Simulation summary

| Compound | Symmetry | Case | Method | Result |
|---|---|---|---|---|
| ZrGe | Pnma | - | r2SCAN meta-GGA | cell length a 7.102 angstrom; unit-cell parameter b 3.913 angstrom; unit-cell parameter c 5.412 angstrom; mass per unit volume 7.235 g cm⁻³; mean NN distance 2.698 angstrom; minimum interatomic distance 2.649 angstrom |
| cubic Hf₆PtSn | Pm3̄ | Ir-for-Pt substitution, 1 in 4 | r2SCAN meta-GGA | cell length a 5.469 angstrom; average distance from the dopant site to its 12 nearest neighbors 3.016 angstrom; change in average atomic volume -0.126 % |
| cubic ScRuGa₃ | Pm3̄m | Cd-for-Ga substitution (14-fold site), 1 in 18 | r2SCAN meta-GGA | cell length a 6.231 angstrom; average distance from the dopant site to its 14 nearest neighbors 3.106 angstrom; change in average atomic volume 0.720 % |
| triclinic K₃H₂GeNO₃ | P1̄ | In-for-Ge substitution, 1 in 4 | HSE06 hybrid DFT | cell length a 6.406 angstrom; unit-cell parameter b 6.838 angstrom; unit-cell parameter c 7.292 angstrom; average distance from the dopant site to its 4 nearest neighbors 2.062 angstrom; change in average atomic volume 2.772 % |
| tetragonal AgCuCdGeSe₄ | I4̄ | Au-for-Ag substitution, 1 in 4 | r2SCAN meta-GGA | cell length a 5.891 angstrom; unit-cell parameter c 11.36 angstrom; average distance from the dopant site to its 4 nearest neighbors 2.601 angstrom; change in average atomic volume -0.130 % |
| HfAgZn | - | (100) film, about 8 Å thick (on the ordered crystal's own axes) | DFT (PBEsol) | cell length a 3.110 angstrom; unit-cell parameter b 10.72 angstrom; mean NN distance 2.724 angstrom; vertical height h between the lowest and highest atoms 6.634 angstrom |
| monoclinic SrRu₂Ga₅ | C2/m | - | r2SCAN meta-GGA | cell length a 11.22 angstrom; unit-cell parameter b 7.121 angstrom; unit-cell parameter c 3.979 angstrom; mass per unit volume 7.128 g cm⁻³; mean NN distance 2.564 angstrom; mean separation ⟨d⟩ between strontium and its 20 closest neighbors 3.567 angstrom |
| tetragonal La₂Sc₂Ge₂C | I4/mmm | - | r2SCAN meta-GGA | cell length a 4.496 angstrom; unit-cell parameter c 16.02 angstrom; mass per unit volume 5.386 g cm⁻³; mean NN distance 2.574 angstrom; mean separation ⟨d⟩ between carbon and its 4 closest neighbors 2.248 angstrom |